DFT results

| Crystal | Space group | System | Functional | Remark | γ_surf [J m-2] |
|---|---|---|---|---|---|
| beta-RuP4 | - | (001)-oriented surface, t_film = 18.6 Å | LDA | doubtful: it includes the strain energy of another functional's geometry | 1.91 |
| LiC6 | P6/mmm | (10-10) surface, 7.5 Å film | MACE-MPA-0 (machine-learned potential) | - | 3.72 |
| intermetallic RuNiAl3 | No. 107 | (100)-oriented surface, t_film = 6.1 Å | PBE | doubtful: it includes the strain energy of another functional's geometry | 2.24 |
| ferroelectric LiTaO3 | - | (11-20)-oriented surface, t_film = 5.1 Å | PBEsol | - | 1.13 |
| cubic AlP | - | (110)-oriented surface, t_film = 7.8 Å | PET-MAD-S 1.6 (machine-learned potential) | - | 0.98 |
| WPt3 | I4/mmm | (100) surface, 5.9 Å film | MACE-MPA-0 (machine-learned potential) | - | 2.20 |
| In2CO | No. 156 | (11-20)-oriented surface, t_film = 3.7 Å | PBEsol | doubtful: it includes the strain energy of another functional's geometry | 0.90 |
| MnP-type ZrTe | Pnma | (010) surface, 7.5 Å film | LDA | - | 1.18 |
| vanadium niobium oxide VNbO4 | No. 44 | (100)-oriented surface, t_film = 4.0 Å | optB88-vdW | doubtful: it includes the strain energy of another functional's geometry | 0.56 |
| lithium arsenide Li3As | No. 225 | (110)-oriented surface, t_film = 6.5 Å | vdW-DF | doubtful: it includes the strain energy of another functional's geometry | 0.80 |
| NiB | Cmcm | (001) surface, 8.9 Å film | PBE | doubtful: it includes the strain energy of another functional's geometry | 2.58 |
| ordered In0.5Ga0.5As0.5Sb0.5 | No. 160 | (11-20)-oriented surface, t_film = 6.6 Å | LDA | doubtful: it includes the strain energy of another functional's geometry | 0.68 |